DFT results

Calculations on monoclinic SbCl<sub>2</sub>F<sub>3</sub> (Cm) with r2SCAN+D4 yield an enthalpy of formation of -1.8 eV per atom.

Calculations on B2 PdLu with DFT (r2SCAN) yield an enthalpy of formation of -0.9 eV per atom.

Calculations on monoclinic Sc<sub>3</sub>Pt<sub>2</sub>Cs<sub>3</sub>S<sub>10</sub> (Cm) with r2SCAN+rVV10 yield an enthalpy of formation of -1.5 eV per atom.

Calculations on tetragonal Ni<sub>4</sub>CuO<sub>5</sub> (I4/m) with r2SCAN+rVV10 yield an enthalpy of formation of -1.1 eV per atom.

Calculations on orthorhombic SnMnN<sub>2</sub> (Pna2<sub>1</sub>) with r2SCAN+rVV10 yield an enthalpy of formation of -0.2 eV per atom.

Calculations on orthorhombic C<sub>7</sub>H<sub>12</sub>N<sub>2</sub>Cl<sub>2</sub> (Cmcm) with r2SCAN+D4 yield an enthalpy of formation of -0.2 eV per atom.

Calculations on triclinic LiH<sub>5</sub>TeO<sub>6</sub> (P1) (nonmagnetic calculation) with r2SCAN+rVV10 yield an enthalpy of formation of -1.2 eV per atom.

Calculations on B2 GaNi (Pm-3m) with DFT (PBE) yield an enthalpy of formation of -0.4 eV per atom. When GaNi (Pm-3m) is measured, the formation enthalpy is -91 kJ/mol (B2).

With DFT (r2SCAN), we obtain for orthorhombic chromium(II) hydride (Pnnm) an enthalpy of formation of 0.0 eV per atom.

With r2SCAN+rVV10, we obtain for orthorhombic CuGdBaTe<sub>3</sub> (Cmcm) an enthalpy of formation of -1.5 eV per atom.

Calculations on orthorhombic HgNa<sub>2</sub>F<sub>4</sub> (Cmmm) with hybrid DFT (HSE06) yield an enthalpy of formation of -2.2 eV per atom.

With DFT (r2SCAN), we obtain for Cs3RhO3 (P-1) an enthalpy of formation of -1.2 eV per atom.